Task: estimate the HSE06 result for SrAlIO6 [P-31c].
Answer: calculated minimum vertical gap between the valence and conduction bands 5.06 eV, bandgap calculated with spin–orbit coupling (SOC) 4.98 eV and calculated spin-orbit-corrected direct band-gap energy 5.06 eV

Q: What does HSE06 give for francium iron chromium oxide (FrFeCr2O8) [P-3]?
A: The calculated minimum vertical gap between the valence and conduction bands is 3.29 eV and the bandgap calculated with spin–orbit coupling (SOC) is 3.24 eV.

Q: What does HSE06 give for double perovskite Y2NiMnO6?
A: The calculated minimum vertical gap between the valence and conduction bands is 3.37 eV.

Q: What does HSE06 give for CsCa2Cl5 [Immm]?
A: The calculated minimum vertical gap between the valence and conduction bands is 6.24 eV and the bandgap calculated with spin–orbit coupling (SOC) is 6.12 eV.

Task: estimate the r2SCAN+U result for YCrTaO6 [P-31c].
Answer: calculated minimum vertical gap between the valence and conduction bands 0.63 eV and bandgap calculated with spin–orbit coupling (SOC) 0.54 eV

Q: What does HSE06 give for gadolinium lutetium oxide (Gd5Lu3O12) [I2_12_12_1]?
A: The calculated minimum vertical gap between the valence and conduction bands is 5.04 eV.

Q: What does HSE06 give for sodium scandium rhodium oxide (Na2Sc2RhO6) [C2/m]?
A: The calculated minimum vertical gap between the valence and conduction bands is 1.96 eV.

Q: What does HSE06 give for K2ThTe3O12 [Pnma]?
A: The calculated minimum vertical gap between the valence and conduction bands is 3.67 eV, the bandgap calculated with spin–orbit coupling (SOC) is 3.67 eV and the calculated spin-orbit-corrected direct band-gap energy is 3.67 eV.

Q: What does HSE06 give for K3Li2VF8 [P-3m1]?
A: The calculated minimum vertical gap between the valence and conduction bands is 3.70 eV.

Q: What does r2SCAN+rVV10 give for barium silver scandium telluride (BaAgScTe3) [P2_1/m]?
A: The calculated minimum vertical gap between the valence and conduction bands is 0.63 eV and the bandgap calculated with spin–orbit coupling (SOC) is 0.40 eV.

Task: estimate the HSE06 result for Tl2BrF3 [C2/m].
Answer: calculated minimum vertical gap between the valence and conduction bands 2.83 eV, bandgap calculated with spin–orbit coupling (SOC) 2.65 eV and calculated spin-orbit-corrected direct band-gap energy 2.78 eV

Task: estimate the HSE06 result for YSeF [P63/mmc].
Answer: calculated minimum vertical gap between the valence and conduction bands 3.59 eV, bandgap calculated with spin–orbit coupling (SOC) 2.55 eV and calculated spin-orbit-corrected direct band-gap energy 3.49 eV

Task: estimate the HSE06 result for Pd2SeBr2 [I4_1/amd].
Answer: calculated minimum vertical gap between the valence and conduction bands 2.02 eV and bandgap calculated with spin–orbit coupling (SOC) 1.53 eV

Q: What does HSE06 give for sodium barium osmium oxide (NaBa2OsO6) [Fm-3m]?
A: The calculated minimum vertical gap between the valence and conduction bands is 1.16 eV.

Q: What does HSE06 give for C12H16O3 [P-1]?
A: The calculated minimum vertical gap between the valence and conduction bands is 3.79 eV and the bandgap calculated with spin–orbit coupling (SOC) is 3.77 eV.

Q: What does HSE06 give for potassium neodymium samarium telluride (K3NdSm2Te6) [C2/m] (remark: 4f levels left out)?
A: The calculated minimum vertical gap between the valence and conduction bands is 2.46 eV, the bandgap calculated with spin–orbit coupling (SOC) is 1.56 eV and the calculated spin-orbit-corrected direct band-gap energy is 2.34 eV.